Computed values

VRu2Zn (P4/mmm, tetragonal), neutral vanadium monovacancy, simulation box of 32 atoms | DFT-r2SCAN | mean outward NN displacement Δr around the defect: -0.025 angstrom | maximum host-atom displacement: 0.071 angstrom
Sc2Rh5AlB2 (P4/mbm, tetragonal), neutral Rh monovacancy (4-fold site), simulation box of 40 atoms | DFT-r2SCAN | mean outward NN displacement Δr around the defect: -0.057 angstrom | maximum host-atom displacement: 0.091 angstrom
HfFePtAl (F-43m), neutral Hf-on-Al antisite, 32-atom cell | DFT-r2SCAN | mean outward NN displacement Δr around the defect: 0.006 angstrom | maximum host-atom displacement: 0.046 angstrom
stannite-type MgCu2SnSe4, neutral Sn monovacancy, simulation box of 32 atoms | DFT-r2SCAN | mean outward NN displacement Δr around the defect: -0.138 angstrom | maximum host-atom displacement: 0.149 angstrom